According to PBEsol0, Mg3ZnS2Se2 [Fmm2] (remark: doubtful: it includes the strain energy of another functional's geometry) has a Zn2SSe–Mg2SSe mixing energy (P-4m2 endmembers as reference) of 7.954 meV atom⁻¹.
At the LAK level, MgZn3S2Se2 [Fmm2] (remark: doubtful: it includes the strain energy of another functional's geometry) shows a Zn2SSe–Mg2SSe mixing energy (P-4m2 endmembers as reference) of 5.732 meV atom⁻¹.